First-principles data

Calculations on Ba2AuP in R3m with r2SCAN yield a theoretical widest gap in the density of states around EF of 0.965 eV and a theoretical energy of the lowest unoccupied state relative to the highest occupied state of 0.965 eV.